crystal & case & method & remark & log10 of the pre-exponential factor for the reaction from the adsorbed state in s⁻¹ at 250 °C & base-10 logarithm of the unimolecular rate constant from the adsorbed state in s⁻¹ at 250 °C \\
\hline
amorphous SiO2 with 4.1 OH per nm² & reaction Mo(C6H6)2 → Mo(C6H6)* + C6H6, 1.45 nm² cell, gas at 10 Pa & transition-state theory on r2SCAN+rVV10 & this method missed its lab check on sticking probabilities; a lower path may exist; one patch of a glass that a learned potential made; the products lie above the transition state; the slab has a lower form; with estimated vibrations & 12.3 & -3.1 \\